DFT results

With r2SCAN, we obtain for Sr3Al2HfO9 (P-3m1) a magnitude of e²qQ/h at the Hf site of 433 MHz and a max. NQR freq. (Hf) of 92.7 MHz.
With r²SCAN+rVV10, we obtain for C19H17ClO2 (P-1, triclinic) an average Bader volume of C of 9.5 Å^3, an average Bader volume of H of 6.5 Å^3, an average Bader volume of O of 16.1 Å^3 and an average Bader volume of Cl of 30.4 Å^3.
Calculations on Sc3CuSi3 (C2/m, monoclinic) with r2SCAN yield a V/N of 17 Å3/atom.
With r²SCAN+rVV10 shifted to the HSE06 gap, we obtain for HgV2O2F8 (P-1, triclinic) a static refractive index n(0) of 1.79, a high-frequency dielectric constant of 3.20, a refractive index n (λ = 589 nm) of 1.82, a zero-frequency electronic birefringence Δn(0) of 0.191, a birefringence at 589 nm of 0.202 and an Abbe number of 33.
With r2SCAN, we obtain for Li2MgPt2Si2 (R-3m, rhombohedral) an interband ε2 at 0.5 eV of 15, an interband ε2 at 0.75 eV of 20, an interband ε2 at 1 eV of 9.1, an interband ε2 at 1.25 eV of 12, an interband ε2 at 1.5 eV of 15 and an interband ε2 at 2 eV of 12.
Calculations on iron platinum (FePt) (Pmma, orthorhombic) with r2SCAN yield an elastic constant C44 of 41.9 GPa, an elastic constant C55 of 54.1 GPa and an elastic constant C66 of 63.6 GPa.
With r²SCAN+U, we obtain for Bi2MgMnO6 (P21/c) a mean local plus induced spin moment per Mn atom of 3 μB.
With r2SCAN, we obtain for Sc4CuGa3 (R-3m) a Sc 3d contribution to N(EF) in states per eV per Sc atom of 1.02, a Cu 3d contribution to N(EF) in states per eV per Cu atom of 0.27, a Ga 4s contribution to N(EF) in states per eV per Ga atom of 0.019 and a Ga 4p contribution to N(EF) in states per eV per Ga atom of 0.26.
With r2SCAN, we obtain for Ti3Mo2Rh (P4/mmm, tetragonal) a V/N of 15 Å3/atom.
With r2SCAN, we obtain for ordered Hf0.5Zr0.5O2 (P21, monoclinic) an inverse volume compressibility of 213 GPa.
With r2SCAN, we obtain for WPt12In3 (P4/mmm) a W atomic magnetic moment μ(W) of 0.14 μB.
With r2SCAN, we obtain for Gd2Pd6Si (R-3m, rhombohedral) a first-neighbor distance r(Pd–Si) of 2.38 Å and a first-neighbor distance r(Gd–Pd) of 2.92 Å.